First-principles data

MACE-MPA-0 (machine-learned potential) run on PbPdF4 in I4/mcm finished: V/N = 17 Å³ per atom
PBEsol run on Nb2S5 in Pmm2 finished: density of states within about 0.4 eV of the Fermi energy = 0.379 states/eV per atom
AM05 run on ordered In0.75Ga0.25As0.25P0.75 in Pmm2 finished: ΔEf = -0.2 eV atom⁻¹
PBE run on β-Si3N4, -1% biaxial strain in the (0001) plane finished: average electron effective mass = 0.50 m₀; vs lab value: Si3N4 (amorphous): electron mass 0.5 m_e (film, approximate value)